PBEsol+DMFT run on Sr3V2Se7 in #139, pressure: 4.5 GPa finished: largest paramagnetic-state d-shell local moment at long times = 0.997 μ_B, largest equal-time local magnetic moment of any d shell = 2.005 μ_B, quasi-particle mass in units of the bare band mass = 1.801
PBEsol+DMFT run on Ag2CuAlS4 in #82 finished: largest paramagnetic-state d-shell local moment at long times = 0.034 μ_B, largest equal-time local magnetic moment of any d shell = 0.459 μ_B, quasi-particle mass in units of the bare band mass = 1.008
PBEsol+DMFT run on LiLa2FeO6 in #148, (11-20)-plane biaxial strain: -3% (remark: not the ground state) finished: largest paramagnetic-state d-shell local moment at long times = 2.793 μ_B, largest equal-time local magnetic moment of any d shell = 3.065 μ_B
PBEsol+DMFT run on Gd3TiO in #115 finished: largest paramagnetic-state d-shell local moment at long times = 0.605 μ_B, largest equal-time local magnetic moment of any d shell = 1.753 μ_B, quasi-particle mass in units of the bare band mass = 1.308
PBEsol+DMFT run on VHfTaO6 in P42nm finished: largest paramagnetic-state d-shell local moment at long times = 1.948 μ_B, largest equal-time local magnetic moment of any d shell = 2.144 μ_B
PBEsol+DMFT run on CoMn7B4 in #38 finished: largest paramagnetic-state d-shell local moment at long times = 0.944 μ_B, largest equal-time local magnetic moment of any d shell = 2.152 μ_B, quasi-particle mass in units of the bare band mass = 1.658
PBEsol+DMFT run on Sc2TiZnN in #123, [001] axis strained uniaxially by -4.5% finished: largest paramagnetic-state d-shell local moment at long times = 0.280 μ_B, largest equal-time local magnetic moment of any d shell = 1.611 μ_B, quasi-particle mass in units of the bare band mass = 1.162
PBEsol+DMFT run on MnFe4Co2Ni in #139 finished: largest paramagnetic-state d-shell local moment at long times = 2.313 μ_B, largest equal-time local magnetic moment of any d shell = 2.909 μ_B
PBEsol+DMFT run on Cd2CrAl3O8 in R-3m finished: largest paramagnetic-state d-shell local moment at long times = 2.972 μ_B, largest equal-time local magnetic moment of any d shell = 3.102 μ_B
PBEsol+DMFT run on Ru5NiSi6 in #12, [010] axis strained uniaxially by +2% finished: largest paramagnetic-state d-shell local moment at long times = 0.126 μ_B, largest equal-time local magnetic moment of any d shell = 1.407 μ_B, quasi-particle mass in units of the bare band mass = 1.145
PBEsol+DMFT run on Ru2CoPt4Al in P4/mmm, on the lattice of Ru2CoPt4Cu finished: largest paramagnetic-state d-shell local moment at long times = 1.212 μ_B, largest equal-time local magnetic moment of any d shell = 1.780 μ_B, quasi-particle mass in units of the bare band mass = 1.868
PBEsol+DMFT run on Na2Li2RhO4 in C2/m finished: largest paramagnetic-state d-shell local moment at long times = 0.765 μ_B, largest equal-time local magnetic moment of any d shell = 1.397 μ_B